First-principles data

HSE06 hybrid DFT predicts that NbPt2 in Immm ((001) in-plane biaxial strain of +1.6%) (remark: without LO-TO splitting) has a highest optical phonon frequency at Γ of 184 cm⁻¹.
r2SCAN meta-GGA predicts that CsRbTlInO4 in P2/m has an εs of 13.4.
DFT (PBEsol) predicts that cristobalite-type AlPO4 in I-4 (uniaxially strained by +2.25% along [100]) has a strain energy per atom of 0.625 meV/atom and a uniaxial stress (+ tensile, − compressive) of 1.071 GPa.
DFT (PBEsol) predicts that Ta5WN6 in P-6 has a C33 of 668.0 GPa, a C44 of 185.3 GPa, a VRH Poisson's ratio of 0.282, a polycrystalline longitudinal elastic wave velocity vl of 6.184 km/s, a S-wave velocity of the polycrystalline material of 3.406 km/s and a Debye characteristic temperature from elastic data of 506.3 K.
HSE06 hybrid DFT predicts that SrCuIn2Ge in I4mm has a bulk modulus of 55 GPa.
DFT (PBEsol) gives MgZnO2 in P6_3mc (external pressure of 6 GPa) a volume per atom of 11.4 A^3/atom.
r²SCAN+rVV10 predicts that Pd2AuAl3 in P4/mmm has a volume per atom of 14.7 A^3/atom.
HSE12s gives BaAgZn2 in Fm-3m a calculated band gap of 0.00 eV.
HSE06 hybrid DFT predicts that TaIr2Ni in P4/mmm has a calculated band gap of 0.00 eV.
r2SCAN meta-GGA gives HgBeZnTe3 in P3m1 a direction-averaged hole mass mh (harmonic mean) of 0.229 m_e.
HSE06 hybrid DFT predicts that In3AlP3As in Cm has a calculated band gap of 1.53 eV.
DFT (PBEsol) predicts that Sb2AlP2As in P-3m1 has a volume per atom of 20.4 A^3/atom.
PET-OMAD-S (machine-learned potential) predicts that ScTiAg in P4/nmm has a C44 of 63.71 GPa, a VRH Poisson's ratio of 0.300, a polycrystalline longitudinal elastic wave velocity vl of 4.883 km/s, a S-wave velocity of the polycrystalline material of 2.610 km/s and a Debye characteristic temperature from elastic data of 327.6 K.
DFT-LDA predicts that Be4TeO7 in F-43m has a heat of formation of -2.51 eV atom⁻¹.
DFT-LDA predicts that Mn2Ni3Cu in P4/mmm has a mean density of states in a window of roughly ±0.4 eV centred on EF of 1.034 states/eV per atom and a max. atomic spin moment ms of 2.393 μ_B.
vdW-DF-cx gives CuPd2Sn in P4/mmm a calculated band gap of 0.00 eV.
r2SCAN meta-GGA gives MoWO3 in R3c a density of 10.36 g/cm^3, a nearest-neighbor distance averaged over all atoms of 2.052 Å, a lattice parameter a of 4.625 Å, a c lattice constant of 17.02 Å, an average distance d_avg from Mo to the 6 nearest atoms of 2.102 Å and an average distance d_avg from W to the 6 nearest atoms of 2.086 Å.
DFT (PBEsol) gives YNiAs in P-6m2 a phonon-limited basal-plane resistivity at room temperature of 26.08 μΩ-cm, a c-axis electron-phonon resistivity at room temperature of 25.22 μΩ-cm, an electron-phonon interaction constant lambda of 0.325 and a 300 K electron mean free path of 7.135 nm.
LAK gives CdGa2PbAs4 in I-42m (remark: doubtful: so small a gap may close between the k-points) a calculated band gap of 0.02 eV.
DFT-LDA predicts that BaMgS2O8 in P-3m1 has a heat of formation of -2.53 eV atom⁻¹.
r2SCAN meta-GGA gives LaPdSiN in P4/nmm a heat of formation of -1.26 eV atom⁻¹.
DFT (PBEsol) gives Y2IrNiB2N2 in P-4m2 a ρ(300 K) of 22.9 μΩ-cm.
DFT (PBEsol) predicts that Sc2InY3N6 in P-3m1 (remark: doubtful) has an average high-frequency dielectric constant of 11.16, a κl,avg (300 K) of 9.387 W/m·K, a κ_lat ⊥ c at room temperature of 10.47 W/m·K, a κL,c(300 K) of 7.217 W/m·K, a directionally averaged lattice thermal conductivity at room temperature without isotope scattering of 9.390 W/m·K and a long-wavelength refractive index n∞ averaged over polarisation directions of 3.341.
MACE-MPA-0 (machine-learned potential) predicts that Ca2HgPb in Fm-3m has a lowest zone-center optical phonon frequency (negative if imaginary) of 54.29 cm⁻¹.
r2SCAN meta-GGA gives Ag3Pt4Zn in I4/mmm a density of 15.48 g/cm^3, a nearest-neighbor distance averaged over all atoms of 2.767 Å, a lattice parameter a of 3.974 Å, a c lattice constant of 15.89 Å and a mean Ag-site bond distance (CN = 12) of 2.822 Å.
HSE06 hybrid DFT gives Pb3Zn3Se5Te in P3m1 a calculated minimum direct band gap of 1.690 eV and a direction-averaged hole mass mh (harmonic mean) of 0.758 m_e.
r2SCAN meta-GGA predicts that zinc-blende CdSe in F-43m ((111) in-plane biaxial strain of -1.5%) has a lattice parameter a of 6.105 Å, a density of 5.589 g/cm^3, a nearest-neighbor distance averaged over all atoms of 2.642 Å, a distance from cadmium to the closest atom in its first coordination shell of 2.642 Å, a longest center-to-vertex distance in the Cd coordination polyhedron of 2.650 Å and a perpendicular strain ε⊥ along the (111) normal of 1.358 %. As measured, unstrained CdSe (zinc blende, F-43m) has a density of 5.66 g/cm³. As measured, unstrained CdSe (β (cubic), F-43m) has a = 6.05 Å.
HSE06 hybrid DFT gives Ru2Al3 in I4/mmm (-4.5% biaxial strain in the (110) plane, other dimensions held) a lowest zone-center optical phonon frequency (negative if imaginary) of 156.4 cm⁻¹.
DD-r²SCANH gives K6Au2IBr3 in C2 a calculated minimum direct band gap of 5.269 eV.
r2SCAN meta-GGA gives Ti6BAs2 in P-62m (constrained to the Ti6BP2 lattice) a calculated band gap of 0.00 eV.
GAM gives CdWN2 in P6_3/mmc (constrained to the ZnWN2 lattice) (remark: doubtful: the gap is so narrow that the bands may be crossed or inverted) a calculated minimum direct band gap of 1.179 eV.
DFT (PBEsol) predicts that Mg4ZnO5 in Immm has a bulk modulus of 166 GPa.